Simulation summary

Compound; Case; Theory; Theoretical bandgap used in the calculation [eV]
half-Heusler TaRhSn; temperature: 600, carriers: holes, doping: 19; r²SCAN's bands with HSE06's correction to the gap (without spin-orbit coupling); 1.62